Simulation summary

Formula & Case & Method & H-C distance (bond that the reaction forms) [Å] & H-C Mayer bond order (bond that the reaction forms) \\
\hline
product complex of the gas-phase protolysis Rh(MeCp)(chd) + CH3SH → Rh(CH3S)(chd) + MeCpH & singlet; MeCpH: 1-methylcyclopentadiene, chd: 1,3-cyclohexadiene & ωB97X-D3(BJ) & 1.10 & 0.93 \\